DFT results

amorphous HfO2 film surface with an areal OH density of 6.7/nm², reaction HfCl4 → HfCl3* + Cl* at a full inhibitor layer of CF3C2H4SH (bound by CF3C2H4SH + OH* → C3H4SF3* + H2O; 3.3 per nm²), 1.19 nm² cell by optB88-vdW//r2SCAN+rVV10 (remark: not checked against measurements; one patch of a glass that a learned potential made) → ΔE_rxn (separated reactants → adsorbed products) -0.60 eV
pristine W(110), reaction C3H7O* + H2O → iPrOH + OH* at a full inhibitor layer of isopropanol (bound by iPrOH → C3H7O* + ½ H2; 4.0 per nm²), 1.48 nm² cell by RPBE//r2SCAN+rVV10 (remark: r2SCAN+rVV10 missed its lab check on layers' densities and losses; includes a rearrangement of the surface; the top comes before the co-reactant splits) → energy barrier with respect to the adsorbed state 0.12 eV
O-terminated TiN(111) (a complete O layer on the sites of the next N layer, H on a third of the O) carrying the product of O-H* + WCl5 → O-WCl4* + HCl, reaction WCl4* + H2 → WHCl3* + HCl, 0.93 nm² cell by rev-vdW-DF2//r2SCAN+rVV10 (remark: not checked against measurements; the precursor's own reaction is doubtful) → ΔE_rxn (separated reactants → adsorbed products) 1.03 eV, ΔEr for non-interacting reactants going to non-interacting products 1.33 eV, by-product desorption energy 0.30 eV
amorphous MoO3 with 4.1 OH per nm² (a model of molybdenum's native oxide), H2O adsorbed on a full inhibitor layer of ethanol (bound by EtOH + OH* → C2H5O* + H2O; 3.4 per nm²), 1.46 nm² cell by transition-state theory on r2SCAN+rVV10 (remark: this method missed its lab check on layers' densities and losses; one patch of a glass that a learned potential made) → Arrhenius Ea for molecular desorption at 250 °C 0.39 eV, log₁₀ of the Arrhenius prefactor for desorption of the intact molecule, in s⁻¹, at 250 °C 16.3, log10 k_des (k_des in s⁻¹) for desorption of the intact molecule at 150 °C 11.6, log10 k_des (k_des in s⁻¹) for desorption of the intact molecule at 250 °C 12.5, log10 k_des (k_des in s⁻¹) for desorption of the intact molecule at 350 °C 13.1
pristine Cu(111), reaction Ru(dmpd)2 → C14H21Ru* + H* (by C-H scission; Ru(dmpd)2 = bis(2,4-dimethylpentadienyl)ruthenium) at a full inhibitor layer of aniline (bound by aniline → C6H6N* + ½ H2; 5.4 per nm²), less one molecule per cell,, 1.48 nm² cell by r2SCAN+rVV10 (remark: not checked against measurements) → apparent activation energy relative to the separated reactants 2.80 eV, energy barrier with respect to the adsorbed state 3.38 eV, change in transition-state energy due to the inhibitor (inhibited − uninhibited, most favorable site on each) 2.79 eV
pristine Ru(10-10), reaction Hf(NMe2)4 → C8H23HfN4* + H* (by C-H scission; Hf(NMe2)4 = tetrakis(dimethylamido)hafnium), 0.92 nm² cell by optB88-vdW//r2SCAN+rVV10 (remark: r2SCAN+rVV10 missed its lab check on barriers; crowded by its periodic images; its electronic state is in doubt; r2SCAN+rVV10's magnetism here may be an artefact) → energy barrier with respect to the adsorbed state 0.33 eV, apparent activation energy relative to the separated reactants -3.81 eV
amorphous Al2O3 film surface with an areal OH density of 7.2/nm², reaction O-H* + MoO2Cl2 → O-MoO2Cl* + HCl at a full inhibitor layer of pinacolborane (bound by HBpin + H* → BC6H12O2* + H2; 2.7 per nm²), less one molecule per cell,, 1.11 nm² cell by ωB97M-V//r2SCAN+rVV10 (remark: not checked against measurements; one patch of a glass that a learned potential made; the slab has a lower form) → apparent activation energy relative to the separated reactants -0.49 eV, energy barrier with respect to the adsorbed state 1.09 eV
amorphous SiO2 film surface with an areal OH density of 4.1/nm², bis(cyclopentadienyl)nickel adsorbed on a full inhibitor layer of (dimethylamino)trimethylsilane (bound by SiMe3(NMe2) + H* → SiC3H9* + C2H7N; 2.8 per nm²), less one molecule per cell,, 1.45 nm² cell by transition-state theory on rev-vdW-DF2//r2SCAN+rVV10 (remark: not checked against measurements; one patch of a glass that a learned potential made; the slab has a lower form; with estimated vibrations) → Arrhenius Ea for molecular desorption at 250 °C 0.52 eV, log10 k_des (k_des in s⁻¹) for desorption of the intact molecule at 150 °C 10.0, log10 k_des (k_des in s⁻¹) for desorption of the intact molecule at 250 °C 11.2, log10 k_des (k_des in s⁻¹) for desorption of the intact molecule at 350 °C 12.0